DFT results

[r2SCAN+rVV10] CsCuF3 (No. 127), (100)-oriented surface, 9.7-Å-thick slab: maximum spin magnetic moment on a single atom = 0.774 μ_B
[vdW-DF3-opt2] kesterite-type copper zinc tin selenide, Ca_Cu (site 1 of 2), site fraction 1/10: calculated E_LUMO − E_HOMO = 0.000 eV